Calculated properties

glassy InGaZnO4, O atom (bonded to 2 In and 1 Ga; 3.59 Å from the defect) at interstitial H (charge -1; as a hydroxyl; nearest metals Zn at 2.3 Å, Zn at 2.5 Å, Ga at 2.6 Å, Zn at 2.6 Å and Ga at 2.7 Å) / LAK on r2SCAN geometries (remark: such values missed their lab check; a learned potential made the glass; metals trap two of the electrons, and in HSE06 such forms are almost never as stable as charge +1) / ¹⁷O quadrupolar coupling constant C_Q: 4.76 MHz